DFT results

Nb2SiTe4 (space group #2)
functional: r2SCAN+rVV10
lattice thermal conductivity in its best direction at 300 K by the Boltzmann equation in r2SCAN: 18.59 W/(m K)

CaCdSe2 (space group #129)
functional: r2SCAN+rVV10
shear modulus: 34 GPa
Young's modulus: 87 GPa

BCu2InS4 (space group #82)
functional: AMSET without the carriers' screening of phonons (r2SCAN's bands fitted to HSE06's, with spin-orbit coupling)
share of polar phonons in the pure crystal's scattering of electrons at 900 K: 90 %
ratio of the best axis's peak power factor with electrons at 900 K by AMSET to the worst axis's at that doping: 1.3
peak power factor with electrons at 900 K by AMSET along the best axis: 6.5 μW/(cm K²)
conductivity with 10¹⁹ electrons per cm³ at 900 K by AMSET: 67 S/cm
mobility with 10¹⁹ electrons per cm³ at 900 K by AMSET: 42 cm²/(V s)

HgS4Zn3 (space group #31)
functional: r²SCAN
shear modulus: 29 GPa
Young's modulus: 76 GPa

O7Ta2Zr (space group #205)
functional: HSE06
computed least direct gap: 5.61 eV
density: 4.75 g/cm³
energy above competing phases: 80 meV/atom

C3V4 (space group #65)
functional: r²SCAN
density: 5.76 g/cm³
energy above competing phases: 62 meV/atom
cohesive energy: 6.50 eV/atom
states at Fermi level: 0.61 per eV per atom

Al2Co3Fe (space group #164)
functional: r2SCAN, with independent particles
film's extinction coefficient k at 365 nm: 2.68
film's refractive index n at 365 nm: 2.27

Ba3BiBr2 (space group #71)
functional: Eliashberg theory (on r2SCAN's linear response, with PBEsol's spin-orbit correction)
Sommerfeld coefficient γ in r2SCAN, with any correction for spin-orbit coupling: 7.24 mJ/(mol K²)
superconducting temperature by anisotropic Eliashberg theory in r2SCAN, with any correction for spin-orbit coupling: 0.0 K
electron-phonon coupling λ in r2SCAN, with any correction for spin-orbit coupling: 0.26
superconducting temperature by isotropic Eliashberg theory in r2SCAN, with any correction for spin-orbit coupling: 0.0 K
product of λ and the phonons' mean square energy: 21.6 meV²
logarithmic mean energy of the phonons that couple in r2SCAN, with any correction for spin-orbit coupling: 8.2 meV